| Formula | Case | Functional | Remark | Arrhenius Ea for molecular desorption at 250 °C [eV] | log10 k_des (k_des in s⁻¹) for desorption of the intact molecule at 150 °C | log10 k_des (k_des in s⁻¹) for desorption of the intact molecule at 250 °C | log10 k_des (k_des in s⁻¹) for desorption of the intact molecule at 350 °C | log10 k_des (k_des in s⁻¹) for desorption of the intact molecule at 450 °C |
|---|---|---|---|---|---|---|---|---|
| amorphous SiO2 film surface with an areal OH density of 4.1/nm² | tetrakis(dimethylamido)molybdenum adsorbed, 1.45 nm² cell | transition-state theory on optB88-vdW//r²SCAN+rVV10 | not checked against measurements; one patch of a glass that a learned potential made; the slab has a lower form | 1.50 | 1.8 | 5.2 | 7.5 | 9.2 |